Computed values

N2OZr6 [Pnnm, no. 58] by DFT (PBEsol) => ω_log 23.4 meV, clean-limit London penetration depth 105 nm, intrinsic coherence length ξ0 66 nm, spread of SC gap Δ(k) over the FS 45 %, electron–phonon coupling constant times mean square phonon energy 520 meV²
AlHf4S8 [F-43m] by r2SCAN+rVV10 => Ep,mid/Ep,max of the three principal plasma energies 1, total solar absorptance of a smooth, flat surface 71 %, daylight transmittance at a film thickness of 200 nm 21 %, quasi-static Q_LSPR (−ε1/ε2) at 555 nm 0.00, optical reflectivity at a wavelength of 555 nm 17 %, variation of reflectance R with polarisation at 555 nm 0 points
CaRh3Ga2 [P6/mmm] by r2SCAN meta-GGA => calculated band gap Eg 0.00 eV
CoAl6Si2 [P-62m] by r2SCAN meta-GGA => ρ_calc 3.38 g/cm^3, energy above the lowest-energy combination of other phases 73 meV/atom, cohesive energy Ec 4.06 eV/atom, density of states at the Fermi level 0.18 per eV per atom